Calculated properties

Si(OSiH3)(OH)2–OSiH3 + H2O (aqueous Si–O cleavage, SiO2 cluster model), 2 further explicit waters, in pure water, associative path; LC-ωPBE-D3(BJ)/SMD//B3LYP-D4 (remark: this method missed its lab check); Δ‡G at 25 °C (greatest increase from the reactants or any preceding local minimum) 91.1 kJ mol⁻¹; log10 of the reaction rate per bond in 1/s from the Eyring equation for pure water at 25 °C -3.2
aqueous cleavage of the Si-H bond of Si-H on the dimer of a nine-atom cage cut from Si(100) and capped with H (a cluster model of silicon) by NH2O⁻, 3 further explicit waters, etchant at 1 mol/L, a second alternative to the lowest path found, associative path; LC-ωPBE-D3(BJ)/SMD//B3LYP-D4 (remark: this method missed its lab check; rough, as a constrained structure stands in for a saddle); Δ‡G at 25 °C (greatest increase from the reactants or any preceding local minimum) 86.4 kJ mol⁻¹
In–O bond cleavage in InCl2(H2O)-OIn(OH)2(H2O) (a cluster model of In2O3) by HF2⁻ in aqueous solution, 3 further explicit waters, etchant at 1 mol/L, an alternative to the lowest path found, a path on which the metal first binds the new group; PBE0-D3(BJ)/SMD//B3LYP-D4 (remark: this method missed its lab check; the metal has fewer neighbors than in many solids, so may react far more easily than its film; the metal may hold too few waters; ωB97M-V's barriers on metals are below measured ones; forms with a further bridge, which can be much lower, were left out); Δ‡G at 25 °C (greatest increase from the reactants or any preceding local minimum) 41.1 kJ mol⁻¹
Zr–O bond cleavage in Zr(OH)3-OZr(OH)3 (a cluster model of ZrO2) by OH⁻ in aqueous solution, no further explicit waters, etchant at 1 mol/L, hydrolysis; ωB97M-V/C-PCM//B3LYP-D4 (remark: this method missed its lab check; the metal has fewer neighbors than in many solids, so may react far more easily than its film; the metal may hold too few waters; with so few waters the barrier may be far off; ωB97M-V's barriers on metals are below measured ones; forms with a further bridge, which can be much lower, were left out); Δ‡G at 25 °C (greatest increase from the reactants or any preceding local minimum) 107.3 kJ mol⁻¹; log10 of the per-bond transition state theory rate in s⁻¹ at 25 °C in 1 M etchant -6.0
the aqueous cleavage of the Si-Si bond of Si(SiH3)3-SiH3 (a cluster model of silicon) by water (helped by H3PO4), 3 further explicit waters, etchant at 1 mol/L, an alternative to the lowest path found, direct path with no adduct; PBE0-D3(BJ)/SMD//B3LYP-D4 (remark: this method missed its lab check); Δ‡G at 25 °C (greatest increase from the reactants or any preceding local minimum) 175.2 kJ mol⁻¹
the aqueous cleavage of the Si-O bond of Si(OSiH3)3-OH (a cluster model of SiO2) by NH2O⁻, 3 further explicit waters, etchant at 1 mol/L, associative path; ωB97M-V/C-PCM//B3LYP-D4 (remark: this method missed its lab check); Δ‡G at 25 °C (greatest increase from the reactants or any preceding local minimum) 87.2 kJ mol⁻¹; log10 of the per-bond transition state theory rate in s⁻¹ at 25 °C in 1 M etchant -2.5
OH⁻-induced Si–H bond rupture in Si(SiH3)3-H (a molecular model of silicon) in aqueous media, 2 further explicit waters, etchant at 1 mol/L, an alternative to the lowest path found, associative path; ωB97M-V/C-PCM//B3LYP-D4 (remark: this method missed its lab check); Δ‡G at 25 °C (greatest increase from the reactants or any preceding local minimum) 69.8 kJ mol⁻¹
the aqueous cleavage of the Hf-O bond of HfF3-OHf(OH)3 (a cluster model of HfO2) by H3PO4, 3 further explicit waters, etchant at 1 mol/L, an alternative to the lowest path found, a path on which the metal first binds the new group; LC-ωPBE-D3(BJ)/SMD//B3LYP-D4 (remark: this method missed its lab check; the metal has fewer neighbors than in many solids, so may react far more easily than its film; the metal may hold too few waters; ωB97M-V's barriers on metals are below measured ones; forms with a further bridge, which can be much lower, were left out); Δ‡G at 25 °C (greatest increase from the reactants or any preceding local minimum) 54.5 kJ mol⁻¹
Si–Cl bond-breaking reaction of Si(SiH3)3–Cl, a cluster model for Si following halogen-based etching, with OH⁻(aq), 2 further explicit waters, etchant at 1 mol/L, direct path with no adduct; ωB97M-V/C-PCM//B3LYP-D4 (remark: this method missed its lab check; rough, as its top isn't a saddle); Δ‡G at 25 °C (greatest increase from the reactants or any preceding local minimum) 33.9 kJ mol⁻¹; log10 of the per-bond transition state theory rate in s⁻¹ at 25 °C in 1 M etchant 6.9
the aqueous oxidation of the Ge-Si bond of GeH(SiH3)2-SiH3 (a cluster model of SiGe) by H2O2 with NH3, 3 further explicit waters, etchant at 1 mol/L, its parts already together, an alternative to the lowest path found, multistep oxidation; ωB97M-V/SMD//B3LYP-D4 (remark: this method missed its lab check; ωB97M-V's barriers for Ge and SiGe are far above those from measured etch rates); Δ‡G at 25 °C (greatest increase from the reactants or any preceding local minimum) 79.8 kJ mol⁻¹
Si–O bond cleavage in Si(OSiH3)F2-OSiH3 (a cluster model of SiO2) by OH⁻ in aqueous solution, 6 further explicit waters, etchant at 1 mol/L, associative path; LC-ωPBE-D3(BJ)/SMD//B3LYP-D4 (remark: this method missed its lab check); Δ‡G at 25 °C (greatest increase from the reactants or any preceding local minimum) 64.0 kJ mol⁻¹; log10 of the per-bond transition state theory rate in s⁻¹ at 25 °C in 1 M etchant 1.6
Ti–O bond cleavage in Ti(OH)F2-OTi(OH)3 (a cluster model of TiO2) by HF2⁻ in aqueous solution, 3 further explicit waters, etchant at 1 mol/L, a path on which the metal first binds the new group; r2SCAN-D4/SMD//B3LYP-D4 (remark: this method missed its lab check; the metal has fewer neighbors than in many solids, so may react far more easily than its film; the metal may hold too few waters; ωB97M-V's barriers on metals are below measured ones; forms with a further bridge, which can be much lower, were left out); Δ‡G at 25 °C (greatest increase from the reactants or any preceding local minimum) 57.6 kJ mol⁻¹; log10 of the per-bond transition state theory rate in s⁻¹ at 25 °C in 1 M etchant 2.7